{"compound": "Re₅CoN₂", "space_group": "Pmm2", "method": "r2SCAN", "density [g/cm³]": 17.95, "cohesive energy [eV/atom]": 6.46, "states at Fermi level [per eV per atom]": 0.413}
{"compound": "Mg₅PdCd₄Si₁₀P₂₀", "space_group": "I4̄", "method": "G0W0 with spin-orbit coupling", "computed band gap [eV]": 0.97}
{"compound": "W₈MnAl", "space_group": "Cmmm", "method": "r2SCAN", "largest atomic moment [μB]": 3.05, "magnetisation [T]": 0.00, "size of the spin polarisation at Fermi level [%]": 0.00, "lead of parallel spins over the best other order [meV per magnetic atom]": -55}
{"compound": "OsSi₂", "space_group": "C2/m", "system": "(1 1 1) surface plane", "method": "r2SCAN", "work function [eV]": 4.93}
{"compound": "ZrBiPo2", "space_group": "I4/mcm", "system": "no spin", "method": "r2SCAN+D4", "density [g/cm³]": 9.73, "states at Fermi level [per eV per atom]": 0.867}
{"compound": "K4CdAs2", "space_group": "R-3m", "method": "r2SCAN+rVV10", "bulk modulus [GPa]": 17}
{"compound": "CaCoSi₂", "space_group": "Cmcm", "system": "(0 1 0) surface plane", "method": "r2SCAN", "remark": "on the first side of (010), N next to Ca, H to Si", "energy of NH3's fragments side by side in r2SCAN [eV]": -1.69}
{"compound": "NiCrO₄", "space_group": "Cmcm", "method": "r2SCAN+U+rVV10", "formation energy [eV/atom]": -1.54}
{"compound": "MnNi₂Al₃", "space_group": "P3̄m1", "system": "(112̄1) surface plane", "method": "r2SCAN", "work function [eV]": 4.08}
{"compound": "Zn₂Sn₃Ta₂O₁₃", "space_group": "P1̄", "method": "r2SCAN", "energy above competing phases [meV/atom]": 42, "cohesive energy [eV/atom]": 5.50}
{"compound": "Co₂TeO₆", "space_group": "R3̄", "method": "r2SCAN+U+rVV10", "volume [Å³/atom]": 10.8}
{"compound": "Ti₃C", "space_group": "Immm", "method": "r2SCAN", "formation energy [eV/atom]": -0.49}
{"compound": "covellite CuS", "space_group": "P6₃/mmc", "system": "(112̄0) surface plane", "method": "r2SCAN", "work function [eV]": 5.47}
{"compound": "α-AlAsO₄", "method": "r2SCAN+rVV10", "magnetic moment [μB/atom]": 0.00}
{"compound": "LiNiSn", "space_group": "P2₁/m", "system": "(0 0 1) surface plane, spin-restricted", "method": "r2SCAN", "work function [eV]": 3.61}
{"compound": "LaAlN2", "space_group": "I-42d", "method": "r2SCAN+D4", "formation energy [eV/atom]": -1.49}